Computed values

* a-In-Ga-O (cation ratio In:Ga = 3:1), O atom (neighbours In at 1.99 Å (which has 5 O), In at 2.06 Å (5 O), In at 2.17 Å (6 O)), melt-quench model no. 4, without defects, 1 eV smearing, energy calibration from the experimental ZnO peak position: LAK with a full core hole on r2SCAN geometries (remark: such values missed their lab check; a learned potential made the glass) oxygen K-edge XAS onset (0.25 Mb cross-section threshold) 530.94 eV, centre of gravity of the oxygen K-edge X-ray absorption spectrum over 528–548 eV 538.36 eV, energy position of peak 1 of 2 in the O K-edge X-ray absorption near-edge structure 533.2 eV, O K-edge absorption peak energy (2nd of 2 peaks) 538.7 eV
* amorphous Ga-Zn oxide (Ga:Zn = 1:1), Ga atom (bonded to 4 O at 1.84 to 1.87 Å), defect-free, quenched sample 1: LAK on r2SCAN geometries (remark: such values missed their lab check; a learned potential made the glass) ⁷¹Ga QCC (C_Q) 12.5 MHz
* nitrided SiO$_2$ film on the Si(001) substrate, Si atom (bonded to 3 O at 1.60 to 1.63 Å and 1 Se at 2.22 Å; bonded to the added Se; 2.2 Å into the amorphous SiO2 from the interface) at an N dangling bond (backed by two Si) with Se in place of the N (charge 0; 2.1 Å into the amorphous SiO2 from the interface) in a stack: r2SCAN ΔSCF on HSE06 geometries (remark: atoms' shifts narrowly missed their lab check; one small model of the interface; the frozen core made Si's shifts 12% too large in test molecules; includes this model's interface dipole) Si 2p XPS chemical shift from the mean binding energy inside the defect-free silicon 3.47 eV
* Al-terminated NiAl(100) with one Ni atom 4.3 Å below the surface replaced by O, O does not stay on-site when relaxed: rev-vdW-DF2 (remark: this method missed its lab check on pure metals; the clean slab may be magnetic) E$_f$(O_Ni) referenced to H$_2$O(g) − H$_2$(g) and to FM bulk Ni 0.95 eV
* SrTiO$_3$ in its perovskite form, (110) film clamped to the lattice of BaSnO3, space group Cc, pseudocubic axes a ≤ b: r2SCAN+rVV10 (remark: this method missed its lab check; the cell is polar, so this may be a frozen ferroelectric's response; r2SCAN+rVV10 missed a lab check of how strain shifts anatase's soft mode; omits the quantum motion that keeps real SrTiO3 non-polar) soft TO mode frequency for E ∥ a 87 cm^-1, wavenumber of the soft transverse optical phonon polarised along b 87 cm^-1, frequency of the soft mode polarized along c 87 cm^-1, fraction of the a-axis ionic permittivity due to the soft mode 0.18, fraction of the b-axis ionic permittivity due to the soft mode 0.18, fractional soft-mode contribution to ε$_{ion}$ along c 0.30
* clean Mo(110), reaction MoO2Cl2 → MoO2Cl* + Cl* at a full inhibitor layer of hexamethyldisilazane (bound by SiMe3(NHSiMe3) → SiC3H10N* + SiC3H9*; 1.3 per nm²), 1.54 nm² surface unit cell: r2SCAN+rVV10 (remark: not checked against measurements; an unconfirmed saddle; the inhibitors move aside, over an unknown barrier) ΔE‡ relative to the separated reactants -4.04 eV
* one Ru atom on substrate-free monolayer 1H-MoS$_2$ with a Mo-centred vacancy including three of its first-shell S atoms (cut from the top face): HSE06+rVV10 on r2SCAN+rVV10 geometries (remark: not checked against measurements; assumes that the spin changes freely; leaving the opening costs more; this method shows no barrier at that structure) ΔE‡ for upward passage through the sheet, relative to the landing site on the lower face -0.01 eV
* Nb in Im$\bar{3}$m, Fe substituting for Nb at the (112) coherent twin boundary, after in-plane rigid-body translation from the ideal configuration: PBEsol on r2SCAN geometries (remark: not checked against measurements; this method finds another magnetic state) ΔE$_{seg}$ (site adjacent to the fault plane, nearest position, negative = segregation favored) 0.115 eV
* gas-phase ion-pair formation e⁻ + Ti(NMe2) → Ti⁺ + NMe2⁻ + e⁻: CCSD(T)//ωB97X-D3(BJ) (remark: not checked against measurements; a ground state's spin is unsure) thermochemical onset at 0 K 9.39 eV
* amorphous Ga-Zn oxide (Ga:Zn = 2:1), O atom (neighbours Ga at 1.81 Å (which has 4 O), Zn at 1.91 Å (4 O), Zn at 1.96 Å (5 O); 5.08 Å from the defect) at interstitial H (charge 0; as H on metal; nearest metals Zn at 1.7 Å, Zn at 1.8 Å, Zn at 2.1 Å, Ga at 3.3 Å and Ga at 3.5 Å): HSE06 on r2SCAN geometries (remark: a learned potential made the glass; this form is never the stable one in HSE06) spin-up minus spin-down s-electron count in the atomic PAW sphere 0.003 electrons, p-projected spin density integrated over the atomic PAW sphere 0.067 electrons
* amorphous SiO$_2$ with 4.1×10¹⁴ OH/cm², reaction Ru(dmbd)(CO)3 → Ru(dmbd)(CO)2* + CO (Ru(dmbd)(CO)3 = tricarbonyl(2,3-dimethylbutadiene)ruthenium) at a full inhibitor layer of trimethoxy(propyl)silane (bound by Si(nPr)(OMe)3 + H* → SiC5H13O2* + CH4O; 2.8 per nm²), 1.45 nm² surface unit cell: ωB97M-V//r2SCAN+rVV10 (remark: not checked against measurements; from a constrained structure, not a true saddle; one patch of a glass that a learned potential made; the slab has a lower form) ΔE‡ relative to the separated reactants 3.95 eV, E$_{TS}$ − E$_{IS}$, with the adsorbed state as initial state (IS) 4.62 eV
* originally bare (0001) face of alpha-Al$_2$O$_3$ after uptake of 15.3 HCl molecules per square nanometer, surface unit cell of 1.37 nm²: r2SCAN+rVV10 (remark: a rebuilt layer, which a real surface needn't reach; from a provisional projection) avg. ICOHP (Al–O back bonds, intact), before modification, surface Al binding 1 added Cl -4.73 eV, mean ICOHP of the intact Al–O back bonds after modification, for surface Al bonded to 1 added Cl -5.60 eV
* clean Ru(0001), N atom (bonded to 2 C, and to Ru of the surface) of intact adsorbed imidazole, areal coverage of 0.99 per square nanometer: PBEsol ΔSCF on r2SCAN+rVV10 geometries (remark: its lab check passed, but had no case like this) BE(N 1s) relative to the Fermi edge with single-line experimental calibration 398.26 eV
* SiMe4 adsorbed on Ir(111), with a quarter layer of O in fcc hollows (2×2), coverage 0.98 × 10¹⁴ cm⁻², molecular state: r2SCAN+rVV10 net QTAIM charge of the adsorbate 0.16 e, change in work function on adsorption (ΔΦ) -0.82 eV
* CuAu-I AlGaAs$_2$, Se-on-As substitution, ordered alloy, elemental reference states for all atomic chemical potentials: HSE06 hybrid DFT (remark: not checked against measurements) midgap formation energy -0.24 eV, favored charge state for the Fermi level at the gap center 1 e, defect formation energy at the valence band maximum (q = +1) -1.16 eV
* borophosphosilicate glass (Si$_{28}$B$_6$P$_4$O$_{75}$, B:P:Si = 3:2:14), reaction P-O + H2O → P-OH + H-O of one molecule with one P-O bond, one representative bond, r = 1.56 Å, attacked atom P (neighbors O ×4), leaving atom O (neighbors P ×1, Si ×1, bond angle 151°): PBE0-D3(BJ) on r2SCAN+rVV10 geometries (remark: barely checked against measurements; the glass is a bond-switching model; other bonds change too; probably about 0.2 eV too low, to judge by coupled cluster on molecules; the highest of 2 saddles; the H passes by way of another atom; a higher saddle may lie on the way) ΔE‡ (relative to the separated gas molecule and glass) 1.37 eV
* Al$_7$GaN$_8$ in Cm, C-on-Al substitution, alloy with ordered site occupancy, 4b crystallographic site with 4 adjacent nitrogen atoms, 1.89 Å away on average: DD-RSH-CAM d$_{min}$(C–N), q = +1 1.56 Å, C off-site displacement, q = +1 0.02 Å, d$_{min}$(C–N), q = 0 1.48 Å, C off-site displacement, q = 0 0.61 Å, d$_{min}$(C–N), q = -1 1.56 Å, C off-site displacement, q = -1 0.98 Å
* wurtzite GaN in P6$_3$mc, W interstitial defect, charge +3, spin 1/2, about Cs symmetry, nucleus: W with 5 N at 1.97 to 2.49 Å and 1 Ga at 2.40 Å, part of the defect and with the most spin: HSE06 hybrid DFT (remark: transition-metal guests' couplings missed their lab check; much of the isotropic part may be the PAW potential's error; the PAW potential made test molecules' isotropic parts too large; the orbital term is left out, and may be large; the isotropic part lacks core polarization; in a test radical the isotropic part was over 25% off the all-electron value) ¹⁸³W hyperfine tensor principal value of smallest magnitude -121 MHz, ¹⁸³W hyperfine tensor principal value of intermediate magnitude -134 MHz, tungsten-183 hyperfine interaction tensor eigenvalue of greatest magnitude -216 MHz
* InGaZnO$_4$ (amorphous), In atom (bonded to 5 O; to 6 O without the defect; 3.44 Å from the defect) at interstitial H (charge -1; as H on metal; nearest metals In at 1.8 Å, In at 1.8 Å, Ga at 2.7 Å, Ga at 3.1 Å and In at 3.2 Å): LAK on r2SCAN geometries (remark: such values missed their lab check, which had only other elements; a learned potential made the glass; usually not the lowest form at this charge) ¹¹⁵In quadrupole coupling C_Q (eQV_zz/h) 142 MHz
* the reaction BBB* → B2* + B* on Si-terminated tetragonal MoSi2(112): harmonic transition-state theory on rev-vdW-DF2 (remark: this method missed its lab check on barriers; the saddle has no imaginary mode on a rigid slab; the surface itself rearranges; the barrier may be too low, as DFT didn't follow the whole path) log10 of the rate constant of the forward reaction in s⁻¹ at 200 °C 0.9, log10 of the rate constant of the forward reaction in s⁻¹ at 300 °C 3.0, log10 of the rate constant of the forward reaction in s⁻¹ at 400 °C 4.5
* amorphous indium gallium zinc oxide with an atomic ratio of In:Ga:Zn = 5:1:6, In atom (bonded to 4 O; 3.56 Å from the defect) at interstitial H (charge -1; as a hydroxyl; nearest metals Zn at 2.4 Å, Zn at 2.5 Å, In at 2.7 Å, Zn at 2.9 Å and Zn at 3.3 Å): LAK on r2SCAN geometries (remark: such values missed their lab check, which had only other elements; a learned potential made the glass; it may ionize in a larger cell; metals trap two of the electrons, and in HSE06 such forms are almost never as stable as charge +1) ¹¹⁵In quadrupole coupling C_Q (eQV_zz/h) 135 MHz
* clean Cu(111), reaction [C2H5S]* + Ru(EtCp)2 → EtCp* + [C2H5S]Ru(EtCp) (Ru(EtCp)2 = bis(ethylcyclopentadienyl)ruthenium) at a full inhibitor layer of ethanethiol (bound by EtSH → C2H5S* + ½ H2; 6.1 per nm²), less one molecule per cell,, 1.48 nm² slab cell, gas phase at 10 Pa: transition-state theory on r2SCAN+rVV10 (remark: not checked against measurements; a lower path may exist; from a constrained structure, not a true saddle; with estimated vibrations) base-10 logarithm of the Arrhenius A factor for reaction from the adsorbed precursor state in s⁻¹ at 250 °C 13.9, base-10 logarithm of the unimolecular rate constant from the adsorbed state in s⁻¹ at 250 °C -23.2
* fluorine interstitial (F_i) in a-In-Ga-Zn-O with In:Ga:Zn = 3:1:2, charge: -1, species: fluoride, F neighbors: Ga 1.99 Å, In 2.28 Å: r2SCAN meta-GGA (remark: a learned potential made the glass) largest harmonic vibrational wavenumber with only the defect atoms free to move 365 cm^-1, q$_{Bader}$ of that F -0.80 e
* removal of one hydrogen atom from an isolated PbH$_2$ molecule to leave PbH: B2GP-PLYP-D3(BJ)//ωB97X-D3(BJ) (remark: not checked against measurements) bond dissociation energy (BDE) at 0 K 2.07 eV